First-principles data

- WS2 (P-6m2): r2SCAN+rVV10 shifted to the HSE06 gap calculated excess of the optical onset over the energy gap 0.58 eV, direct optical absorption onset E_onset at 10 μm⁻¹ 2.39 eV, direct contribution to the absorption coefficient at 589 nm 0.00 per μm, limiting efficiency of a 0.5-micrometre-thick solar cell based on the direct absorption spectrum 11.8 %
- WRu3Si2 (P4/mmm): r2SCAN C11 568 GPa, C12 140 GPa, C13 203 GPa, C33 495 GPa, C44 125 GPa, C66 123 GPa
- Sr3YbMn2O8 (Amm2): r2SCAN+U transport spin polarization 100 %
- HfZr2Rh2PdAl3 (Amm2): r2SCAN volume-specific absorption cross-section σ_abs/V of a small sphere in H₂O (400–700 nm) 13 μm²/μm³, volume-specific absorption cross-section σ_abs/V of a small sphere in H₂O (700–1350 nm) 4.1 μm²/μm³
- BaTa8O14 (Pbam): r2SCAN E_hull 0.0 meV/atom, atomization energy per atom 7.42 eV/atom, ρ_calc 10.49 g/cc, formation energy E_f calculated with spin–orbit coupling (SOC) -2.833 eV/atom
- Mg4CuAu5 (P4/mmm): r2SCAN mean atomic volume 17 Å3/atom
- Ce3Al (P63/mmc): r2SCAN magnetic moment 0.0 μB per atom
- TaCoRh2 (P4/mmm): r2SCAN modulus of the Ta atomic spin moment with SO coupling 0.20 μ_B, modulus of the Co atomic spin moment with SO coupling 1.70 μ_B, modulus of the Rh atomic spin moment with SO coupling 0.18 μ_B, total spin mag. moment incl. SO coupling 1.60 μB per formula unit
- GdYFe2O6 (Pmc2_1): r2SCAN+U first-neighbor distance r(Fe–O) 2.00 Å, first-neighbor distance r(Y–O) 2.24 Å, first-neighbor distance r(Gd–O) 2.27 Å
- In2Ga3Sn (C2/c): r2SCAN ω_p 8.08 eV, Fermi-surface rms average of v_F 11.9 ×10⁵ m/s, λ × ρ_0 9.41 ×10⁻¹⁶ Ω m², minimum plasma energy ħω_p 7.44 eV, largest intraband plasma frequency 8.41 eV, ρ × λ (best axis) 8.62 ×10⁻¹⁶ Ω m²
- BaAu2Zn4 (Pnma): r2SCAN first-neighbor distance r(Au–Zn) 2.56 Å, shortest Zn–Zn distance 2.61 Å, first-neighbor distance r(Ba–Au) 3.41 Å
- Sr3MgGa2 (P4/mmm): r2SCAN Fermi-level density of states 0.63 per eV per atom
- Eu2Nb2O7 (C2/m): r2SCAN mean atomic volume 17 Å3/atom
- ZnSc2S4 (Pnma): r2SCAN shifted to the HSE06 gap refractive index for 589 nm light polarised parallel to the a-axis 2.72, refractive index n along [010] at λ = 589 nm 2.73, refractive index n_c at 589 nm 2.72
- La3HfN4 (Cmmm): r2SCAN occupation n_2p per N atom 4.0, centroid of the occupied N 2p PDOS (E_F = 0) -2.81 eV
- BaPt3Al5 (Cmcm): r2SCAN C11 177 GPa, C12 72.5 GPa, C13 80.3 GPa, C22 220 GPa, C23 66.6 GPa, C33 154 GPa
- GaCrSnO6 (P4_2nm): r2SCAN+U mean atomic volume 10 Å3/atom
- Cs3(B12H12)At (R-3m): r2SCAN shifted to the HSE06 gap ordinary refractive index at 589 nm 1.82, refractive index n_c at 589 nm 1.81
- Rb2SrMgH6 (Fm-3m): r2SCAN mean Bader charge on rubidium atoms 0.79 e, mean Bader charge on strontium atoms 1.50 e, mean Bader charge on magnesium atoms 1.67 e, mean Bader charge on hydrogen atoms -0.79 e
- Ni2CoPdTe6 (R3): HSE06 calculated energy gap 0.0 eV
- La2Sc2O (P4/mmm): r2SCAN unscreened Drude ħω_p 3.66 eV, smallest eigenvalue of the unscreened plasma frequency tensor 3.48 eV, lowest plasmon frequency 8.43 eV, plasmonic figure of merit −ε′/ε″ at 633 nm 0.39, total solar absorptance of an opaque surface 40 %, luminous transmittance of a 10 nm thick film 31 %
- Ir3Si (I4/mcm): r2SCAN V_zz at the Si nucleus -2.42 ×10²¹ V/m², EFG asymmetry (Si) 0.00
- Ca5PdGa2 (I4/mcm): r2SCAN C11 43.3 GPa, C12 36.5 GPa, C13 30.7 GPa, C33 40.9 GPa, C44 16.0 GPa, C66 25.1 GPa
- Sr2NiTeO6 (I4/m): HSE06 highest Ni on-site moment magnitude within atom-centered spheres 1.73 μ_B